r2SCAN with HSE06 band edges run on double perovskite ScBa2SbO6, Ba monovacancy (V_Ba), at the allowed chemical potentials that minimize its formation energy (remark: further charges may be stable) finished: E_form (E_F at midgap) = 0.31 eV
r2SCAN with HSE06 band edges run on tetragonal CuCaN (P42/mmc, No. 131), La-on-Ca substitution (La_Ca), at the allowed chemical potentials that minimize its formation energy (remark: further charges may be stable) finished: E_form (E_F at midgap) = 0.20 eV
r2SCAN run on BaSrAg3 (Cmcm), (010) surface, ending in Sr over Ag finished: vacuum work function = 2.6 eV
r2SCAN with HSE06 band edges run on Li2SrGeS4 (I-42m), Li on Sr's site finished: trap level E_t − E_v (1+/0) = 0.27 eV, trap depth E_c − E_t (1+/0) = 2.97 eV, trap level E_t − E_v (0/1−) = 0.47 eV, trap depth E_c − E_t (0/1−) = 2.78 eV
r2SCAN run on orthorhombic Pd5Zr (0 0 1) (Cmmm, No. 65), terminated by 3 Pd, with ZrPd2 beneath finished: vacuum work function = 4.7 eV
r2SCAN with HSE06 band edges run on Sc2TeO6 (P42/mnm), Mn on Sc's site, in the growth that favours it most finished: E_form (E_F at midgap) = 0.49 eV
r2SCAN run on tetragonal MgSc2Si2 (1 1 0) (P4/mbm, No. 127), terminated by 2 Mg, with Sc beneath finished: vacuum work function = 3.7 eV
r2SCAN run on tetragonal Ni2Ce3B2N3 (0 0 1) (I4/mmm, No. 139), CeN-terminated, with N beneath finished: vacuum work function = 1.7 eV
r2SCAN run on SrAlSiH (P3m1), (11-20) surface, ending in SrAlSiH over SrAlSiH, from the bulk band edges finished: ionization potential (IP) = 4.1 eV
r2SCAN with HSE06 band edges run on monoclinic SnPtCa2O6 (P21/c, No. 14), Sn-on-Pt antisite defect (Sn_Pt) (remark: Its formation energy is below zero at every Fermi level, so either the crystal takes up this defect in bulk, or a competing phase that would limit it isn't listed) finished: trap level E_t − E_v (1+/0) = 0.11 eV, trap depth E_c − E_t (1+/0) = 2.65 eV
HSE06 run on alpha-sodium monouranate (0 1 0), NaO-terminated, with O beneath, from the bulk band edges finished: electron affinity (EA) = 2.2 eV
r2SCAN run on orthorhombic Pb4AuRb3 (1 0 0) (Pmmn, No. 59), Pb-terminated, with Rb3AuPb2 beneath, from the bulk band edges finished: ionization potential (IP) = 3.3 eV
DD-RSH-CAM run on monoclinic GaCuTeSe (Cc, No. 9), Si-on-Ga substitution (Si_Ga) (remark: further charges may be stable) finished: trap level E_t − E_v (1+/1−) = 1.46 eV, trap depth E_c − E_t (1+/1−) = 0.30 eV
HSE06 run on triclinic Cu3Ag3P2S8 (0 1 -1) (P1, No. 1), AgS-terminated, with AgS and Cu beneath, from the bulk band edges finished: ionization potential (IP) = 5.7 eV
r2SCAN run on orthorhombic Ga6Co5 (0 1 1) (Immm, No. 71), Ga-terminated, with Co and Ga beneath finished: vacuum work function = 4.2 eV
DD-RSH-CAM run on rhombohedral ordered Cd0.8Zn0.2Te (R3m, No. 160), interstitial H (H_i) finished: trap level E_t − E_v (1+/1−) = 1.28 eV, trap depth E_c − E_t (1+/1−) = 0.70 eV